Computed values

crystal, method, remark, result
surface reaction CH₃NC(CH)O_ads → CH₃NC(C)O_ads + H_ads on single-crystal Ru(101̄1), harmonic transition-state theory on RPBE//rev-vdW-DF2, -, "200 °C forward rate constant, log10(k/s⁻¹) 8.5; 300 °C forward rate constant, log10(k/s⁻¹) 9.4; 400 °C forward rate constant, log10(k/s⁻¹) 10.1; log10 of the backward rate constant in site⁻¹ s⁻¹ at 300 °C and unit coverages 5.1"
reaction Ir(C2H4)2(Cp)* + H* → Ir(C2H4)2* + CpH* on Al/Ir-terminated IrAl(110), optB88-vdW//rev-vdW-DF2, the same calculation in rev-vdW-DF2 missed its lab check; DFT didn't follow the whole path, ΔE‡ from the separately adsorbed reactants 1.03 eV